DFT results

Formula  Symmetry  Case  Theory  Remark  Result
the reaction Si2H6* → 2 SiH3* on Ru/Si-terminated CsCl-type RuSi(110) precovered with 7.2 Cl per nm²  -  0.97 nm² cell  r2SCAN+rVV10//rev-vdW-DF2  the same calculation in rev-vdW-DF2 missed its lab check on clean surfaces' barriers; the surface itself rearranges; the layer rearranges into a higher form than its reference, and a lower one may exist  activation barrier from the adsorbed reactant 0.68 eV; reverse activation barrier from the separately adsorbed products 0.67 eV; energy of the transition state less that on the clean surface, both relative to the gas 0.88 eV
fourth transition state in the aqueous cleavage of the Si-Ge bond of Si(OH)3-GeH3 (a cluster model of SiGe) by water (helped by NH3)  -  3 further explicit waters, etchant at 1 mol/L, associative path; at this point: H transfer  B3LYP-D4/C-PCM  -  Si-Ge distance (bond to the leaving group) 4.138 Å; magnitude of the imaginary frequency 1218 cm-1
GaMe3 adsorbed on fluorinated bixbyite Y2O3(111), with 9.3 F per nm²  -  coverage 0.52 per nm², intact  HSE06-D3//r2SCAN+rVV10  not checked against measurements; one of several forms of this termination  adsorption energy (negative if bound) -1.58 eV
Ag on Mo's site in free-standing monolayer 2H-MoSe2  -  -  dielectric-dependent range-separated hybrid r2SCAN  -  most stable charge with Fermi level in mid gap 0.00 e; highest stable charge 1 e; lowest stable charge -1 e
amorphous In-Ga mixed oxide with a molar In-to-Ga ratio of 1:2  -  O atom (bonded to 3 Ga; to 1 In and 2 Ga without the defect; 1.74 Å from the defect) at interstitial H (charge -1; as a hydroxyl; nearest metals Ga at 2.4 Å, In at 2.7 Å, Ga at 2.8 Å, Ga at 3.1 Å and Ga at 3.2 Å)  HSE06 on r2SCAN geometries  such values missed their lab check; a learned potential made the glass; metals trap two of the electrons, and in HSE06 such forms are almost never as stable as charge +1; includes a lasting rearrangement of the glass  quadrupole coupling C_Q of ¹⁷O 4.20 MHz
cubic In2O3  -  N at the O position (N_O), net spin 2 μB at charge +3 and 1 μB at charge +2  r²SCAN  from an extrapolated curve; such values missed their lab check  relaxation energy (charge +2, from the geometry of charge +3) 1.23 eV; Huang Rhys factor (charge +2, from the geometry of charge +3) 41
a-InGaZnO (In:Ga:Zn = 3:1:2)  -  In atom (bonded to 6 O; 3.22 Å from the defect) at an O vacancy with one H 3.3 Å away (charge -1; as H on metal; the missing O was bonded to 3 In and 1 Zn; the metals nearest to the vacant site are In at 1.7 Å, In at 2.1 Å, In at 2.5 Å, In at 2.7 Å and Zn at 3.7 Å)  r²SCAN  not checked against measurements; a learned potential made the glass; it may ionize in a larger cell; metals trap two of the electrons, and in HSE06 such forms are almost never as stable as charge +1; without the cell's charged background, about 0.2 eV higher per unit of positive charge; with the core hole its sign may differ  initial-state In 1s binding-energy shift (relative to its element's mean in the defect-free film) -0.53 eV; initial-state In 1s binding-energy shift (relative to the same atom without the defect) -0.17 eV
otherwise clean GaP(110)  -  reaction H* + H* → H2(g) (recombinative desorption) at two top atoms that face each other across a trough (Ga-H and P-H), 1.25 nm² cell  rev-vdW-DF2//r2SCAN+rVV10  not checked against measurements; a state may be no true minimum  reaction energy (to the adsorbed products, before desorption) -0.04 eV; desorption energy of the gaseous product 0.08 eV
reaction Sc(Me-amd)Cp2* → Sc(CH3NC(CH3)NCH2)Cp2* + H* on Sc/Si-terminated ScSi(010) (axes c < a < b)  -  Me-amd: N,N'-dimethylacetamidinate  harmonic transition-state theory on rev-vdW-DF2  this method missed its lab check on barriers; an adsorbate's ring lies on the surface, and has nearly left its metal; further bonds break past the saddle  log10 of the forward rate constant in s⁻¹ (200 °C) 3.8; log10 of the forward rate constant in s⁻¹ (300 °C) 5.5; log10 of the forward rate constant in s⁻¹ (400 °C) 6.6; log10 of the backward rate constant in s⁻¹ (300 °C, per site at unit coverages) 3.8
SiO2 (amorphous, OH coverage 4.1 nm⁻²)  -  reaction O-H* + O-B(NMe2)2* → (O)2B(NMe2)* + HNMe2 (later ligand exchange; following O-H* + B(NMe2)3 → O-B(NMe2)2* + HNMe2; the grafted B is bonded to one O of the surface), 1.45 nm² cell  r2SCAN+rVV10  one patch of a glass that a learned potential made  length of the new B-O bond in the product 1.40 Å
amorphous In-Ga mixed oxide with a molar In-to-Ga ratio of 3:1  -  In atom (bonded to 5 O; to 6 O without the defect; 3.83 Å from the defect) at interstitial H (charge +1; as a hydroxyl; nearest metals Ga at 2.2 Å, In at 2.6 Å, In at 3.0 Å, Ga at 3.1 Å and In at 3.2 Å)  r²SCAN  such values missed their lab check, which had only other elements; a learned potential made the glass  quadrupole coupling C_Q of ¹¹⁵In 211 MHz; field-gradient asymmetry η 0.80
4H-SiC  -  complex formed by a Si vacancy and Ti at the Si position (V_Si–Ti_Si), on the hexagonal site of Si and the quasi-cubic site of Si, net spin 2 μB at charge -2 and 1 μB at charge -3  HISS  -  mass-weighted displacement ΔQ between the charge states (-2/-3) 0.96 amu^½ Å; largest displacement of an atom between the charge states (-2/-3) 0.08 Å
Mo3Al  Pm-3n, cubic  Ca at the Mo position (Ca_Mo)  optB86b-vdW on r2SCAN geometries  not checked against measurements  solution energy (against bulk Ca and bulk Mo) 3.06 eV
a-InGaZnO (In:Ga:Zn = 1:3:2)  -  Ga atom (bonded to 4 O at 1.80 to 1.91 Å), defect-free, quenched sample 8  r²SCAN  such values missed their lab check; a learned potential made the glass  quadrupole coupling C_Q of ⁷¹Ga 21.3 MHz; field-gradient asymmetry η 0.46
CuAl2  I4/mcm, tetragonal  free-standing 0.8 nm thick (100) film, 8 atomic layers, both faces Al-terminated and cut 1.09 Å above the next Al layer, with 3.5 Cl atoms/nm² adsorbed in an ordered layer on the top face, 300 K, current along [010]  RPBE on rescaled r2SCAN geometries  not checked against measurements  ballistic conductance per width 8.18 G₀/nm; ballistic conductance per cross-sectional area 0.778 ×10¹⁵ S/m²; ratio to the bulk's ballistic conductance per area 0.825; ratio to the bulk's conductivity (at the same constant relaxation time) 0.676; ratio to the clean film's ballistic conductance (along the same crystal direction) 1.06
initially bare GaAs(110), after adsorbing 8.9 Br per nm²  -  reaction HBr(g) → Br(surface) + 1/2 H2(g), 1.35 nm² cell  HSE06//r2SCAN+rVV10  r2SCAN+rVV10 missed its lab check on metals; a rebuilt layer, which a real surface needn't reach  mean reaction energy (from zero up to this coverage) -0.75 eV